DFT results

Q: What does DFT (r2SCAN) give for CsLuTe2 (P63/mmc)?
A: The electron effective mass m* is 0.44 m₀.

Q: What does DFT-PBEsol give for a free-standing 2D crystal of TlOCl?
A: The electron affinity χ is 6.32 eV.